ωB97M-V/SMD//B3LYP-D4 run on Si–N bond cleavage by HF together with H₃O⁺ in the silicon nitride cluster model SiF₃-NHSiF₃ in aqueous solution, with 3 extra water molecules treated explicitly, 1 mol L⁻¹ preassembled etchant, via an associative pathway (remark: this method missed its lab check; the change with temperature is unreliable; rough, as its top isn't a saddle; ωB97M-V's Si-N barriers are far below those from measured etch rates) finished: free energy of activation ΔG_act (80 °C, max. rise from reactants or any prior minimum) = 38.1 kJ/mol, log10 of the per-bond transition state theory rate in s⁻¹ at 80 °C with 1 M preformed etchant complex = 7.2
ωB97M-V/SMD//B3LYP-D4 run on water attack on cluster-modeled AlN (AlCl₂(H₂O)-NH₂) with Al-N bond rupture in aqueous solution, hydrolyzed in pure water, 3 more waters included explicitly (remark: this method missed its lab check; the change with temperature is unreliable; the metal has fewer neighbors than in many solids, so may react far more easily than its film; the metal may hold too few waters; ωB97M-V's barriers on metals are below measured ones) finished: free energy of activation ΔG_act (80 °C, max. rise from reactants or any prior minimum) = 39.4 kJ/mol, log10 of the Eyring rate constant per bond (s⁻¹) in pure water at 80 °C = 7.0, free energy of activation ΔG_act (160 °C, max. rise from reactants or any prior minimum) = 50.6 kJ/mol, log10 of the Eyring rate constant per bond (s⁻¹) in pure water at 160 °C = 6.8
ωB97M-V/SMD//B3LYP-D4 run on aqueous cleavage of the Si-As bond of SiH2(OH)-AsH2 (a cluster model of arsenic-doped silicon) by F⁻ with NH4⁺, with 3 extra water molecules treated explicitly, 1 mol L⁻¹ preassembled etchant, via an associative pathway (remark: this method missed its lab check; the change with temperature is unreliable) finished: free energy of activation ΔG_act (80 °C, max. rise from reactants or any prior minimum) = 47.4 kJ/mol, log10 of the per-bond transition state theory rate in s⁻¹ at 80 °C with 1 M preformed etchant complex = 5.9
ωB97M-V/SMD//B3LYP-D4 run on aqueous oxidation of the Si-H bond of Si-H at a corner of a ten-atom cage cut from silicon and capped with H, as on a (111) face (a cluster model of silicon) by H2O2 with F⁻, multi-step oxidation pathway, 3 extra explicit waters, 1 mol L⁻¹ pre-associated etchant (remark: this method missed its lab check; the change with temperature is unreliable) finished: free energy of activation ΔG_act (80 °C, max. rise from reactants or any prior minimum) = 141.9 kJ/mol, log10 of the per-bond transition state theory rate in s⁻¹ at 80 °C with 1 M preformed etchant complex = -8.1
ωB97M-V/SMD//B3LYP-D4 run on the aqueous cleavage of the Si-C bond of SiF3-CH2Si(OH)3 (a cluster model of SiC or SiCO) by water, 3 further explicit waters, in pure water, associative path (remark: this method missed its lab check; the change with temperature is unreliable) finished: free energy of activation ΔG_act (80 °C, max. rise from reactants or any prior minimum) = 164.2 kJ/mol, log10 of the Eyring rate constant per bond (s⁻¹) in pure water at 80 °C = -11.4, free energy of activation ΔG_act (160 °C, max. rise from reactants or any prior minimum) = 178.3 kJ/mol, log10 of the Eyring rate constant per bond (s⁻¹) in pure water at 160 °C = -8.5
ωB97M-V/SMD//B3LYP-D4 run on water attack on cluster-modeled SiO₂ (Si(OSiH₃)F₂-OSiH₃) with Si-O bond rupture in aqueous solution, no further explicit solvent waters, etchant at 1 M, direct pathway, no adduct (remark: this method missed its lab check; the change with temperature is unreliable) finished: free energy of activation ΔG_act (80 °C, max. rise from reactants or any prior minimum) = 132.4 kJ/mol, log10 of the Eyring rate constant per bond (s⁻¹) in pure water at 80 °C = -6.7, free energy of activation ΔG_act (160 °C, max. rise from reactants or any prior minimum) = 141.4 kJ/mol, log10 of the Eyring rate constant per bond (s⁻¹) in pure water at 160 °C = -4.1
ωB97M-V/SMD//B3LYP-D4 run on hydrolytic cleavage of the Si-O linkage of Si(CH₂CH₂CF₃)(OH)₂-OSiH₃ by H₃O⁺(aq) (cluster model, low-k film or silane monolayer), 3 additional explicit water molecules, 1 M etchant, associative mechanism (remark: this method missed its lab check; the change with temperature is unreliable; probably too high, as the hydronium must stay beside the bond) finished: free energy of activation ΔG_act (80 °C, max. rise from reactants or any prior minimum) = 109.8 kJ/mol, lg(k/s⁻¹) per bond from Eyring theory at 80 °C and c(etchant) = 1 mol/L = -3.4, free energy of activation ΔG_act (160 °C, max. rise from reactants or any prior minimum) = 128.0 kJ/mol, lg(k/s⁻¹) per bond from Eyring theory at 160 °C and c(etchant) = 1 mol/L = -2.5
ωB97M-V/SMD//B3LYP-D4 run on H₃O⁺-promoted hydrolysis of the Si–N bond of the Si3N4 model cluster Si(NHSiH₃)(NH₂)₂-NH₂ in water, 3 additional explicit water molecules, 1 M etchant, associative mechanism (remark: this method missed its lab check; the change with temperature is unreliable; ωB97M-V's Si-N barriers are far below those from measured etch rates) finished: maximum Gibbs energy rise from the reactants or any on- or off-path minimum to a later transition state at 80 °C = 28.3 kJ/mol, lg(k/s⁻¹) per bond from Eyring theory at 80 °C and c(etchant) = 1 mol/L = 8.7, maximum Gibbs energy rise from the reactants or any on- or off-path minimum to a later transition state at 160 °C = 34.4 kJ/mol
ωB97M-V/SMD//B3LYP-D4 run on aqueous acid attack by H₃O⁺ on cluster-modeled SiO₂ (SiF₃-OSi(OH)₃) with hydrolytic Si-O bond rupture, 4 additional explicit water molecules, 1 M etchant, associative mechanism (remark: this method missed its lab check; the change with temperature is unreliable; probably too high, as the hydronium must stay beside the bond) finished: free energy of activation ΔG_act (80 °C, max. rise from reactants or any prior minimum) = 63.5 kJ/mol, lg(k/s⁻¹) per bond from Eyring theory at 80 °C and c(etchant) = 1 mol/L = 3.5, free energy of activation ΔG_act (160 °C, max. rise from reactants or any prior minimum) = 81.9 kJ/mol, lg(k/s⁻¹) per bond from Eyring theory at 160 °C and c(etchant) = 1 mol/L = 3.1
ωB97M-V/SMD//B3LYP-D4 run on aqueous-phase Si-H cleavage reaction between HF and the Si(SiH₃)₃-H cluster representing silicon, 4 additional explicit water molecules, 1 M etchant, associative mechanism (remark: this method missed its lab check; the change with temperature is unreliable) finished: free energy of activation ΔG_act (80 °C, max. rise from reactants or any prior minimum) = 102.3 kJ/mol, lg(k/s⁻¹) per bond from Eyring theory at 80 °C and c(etchant) = 1 mol/L = -2.3
ωB97M-V/SMD//B3LYP-D4 run on Si–O bond cleavage in Si(OH)₂F-OSi(OH)₃ (a cluster model of SiO₂) by H₃PO₄ in aqueous solution, 6 additional explicit water molecules, 1 M etchant, associative mechanism (remark: this method missed its lab check; the change with temperature is unreliable) finished: free energy of activation ΔG_act (80 °C, max. rise from reactants or any prior minimum) = 72.0 kJ/mol, lg(k/s⁻¹) per bond from Eyring theory at 80 °C and c(etchant) = 1 mol/L = 2.2, free energy of activation ΔG_act (160 °C, max. rise from reactants or any prior minimum) = 93.5 kJ/mol, lg(k/s⁻¹) per bond from Eyring theory at 160 °C and c(etchant) = 1 mol/L = 1.7
ωB97M-V/SMD//B3LYP-D4 run on the aqueous cleavage of the Si-O bond of Si(CH3)2-O in the ring Si(CH3)2O(SiH2O) (a cluster model of a low-k organosilicate) by H3PO4, 3 further explicit waters, etchant at 1 mol/L, associative path (remark: this method missed its lab check; the change with temperature is unreliable) finished: free energy of activation ΔG_act (80 °C, max. rise from reactants or any prior minimum) = 64.2 kJ/mol, lg(k/s⁻¹) per bond from Eyring theory at 80 °C and c(etchant) = 1 mol/L = 3.4, free energy of activation ΔG_act (160 °C, max. rise from reactants or any prior minimum) = 80.1 kJ/mol, lg(k/s⁻¹) per bond from Eyring theory at 160 °C and c(etchant) = 1 mol/L = 3.3
ωB97M-V/SMD//B3LYP-D4 run on reaction of Si(OH)₃–OSiH₃ (model compound for SiO₂) with H₃PO₄ and the H₃O⁺ ion that cleaves the Si–O linkage in water, with 3 extra water molecules treated explicitly, 1 mol L⁻¹ preassembled etchant, via an associative pathway (remark: this method missed its lab check; the change with temperature is unreliable; a lower path may exist) finished: free energy of activation ΔG_act (80 °C, max. rise from reactants or any prior minimum) = 87.8 kJ/mol, log10 of the per-bond transition state theory rate in s⁻¹ at 80 °C with 1 M preformed etchant complex = -0.1, free energy of activation ΔG_act (160 °C, max. rise from reactants or any prior minimum) = 105.8 kJ/mol, log10 of the per-bond transition state theory rate in s⁻¹ at 160 °C with 1 M preformed etchant complex = 0.2